A surface O atom (bonded to H and Si; donating an H bond to O; 0.8 Å below the adsorbate-free surface's top heavy atom) beside reacted tBuCOOH (split into C5H9O2 (on Si) and H (on O)) on SiO2 (amorphous, dried, strained and exposed Si, free OH: 1.4/nm²) (coverage 0.69 per nm²) was studied in r²SCAN+rVV10 (remark: one small patch, and a learned potential made the glass; the surface is metastable, as it has a lower form; other products may be lower), where its bonded O–H distance equals 0.97 Å, its bonded O–Si distance equals 1.61 Å and its length of the hydrogen bond donated to oxygen, measured between H and the acceptor equals 2.01 Å.